Formula; Case; Theory; Remark; Result
amorphous gallium zinc oxide (1:2 Ga:Zn) with one O replaced by N; O site originally coordinated by Ga (1.87 Å) and three Zn (1.99, 2.20, 2.21 Å), EF at the CBM, referenced to ½N₂ and ½O₂; r2SCAN; "a learned potential made the glass; not checked against measurements, and a related check on crystals missed; one site in one model"; defect formation energy E^f[X^q] for q = -1 3.39 eV
interstitial O in amorphous In-Ga oxide (In:Ga = 1:5); at a site where it rests at charge 0 as a peroxide ion, with O bonded to Ga at 1.88 Å, In at 2.13 Å, and O bonded to Ga at 1.96 Å, Ga at 1.98 Å, Fermi level at the conduction band minimum, against ½O2; DD-PBE0; "a learned potential made the glass; not checked against measurements, and a related check on crystals missed; a single hole may be bound too weakly; one site in one model"; defect formation energy E^f[X^q] for q = -1 -0.74 eV
atomic P adsorbed on Ni-terminated δ-Ni2Si(100) (axes b < a < c); -; rev-vdW-DF2; "this method missed its lab check; the surface itself rearranges"; formation energy referenced to gas-phase PH₃ and H₂ -1.37 eV
MoHCp2 adsorbed on Mo/Si-terminated tetragonal MoSi2(110); -; optB88-vdW//rev-vdW-DF2; the same calculation in rev-vdW-DF2 missed its lab check; formation energy relative to Mo(s), CH₄(g) and H₂(g) 9.49 eV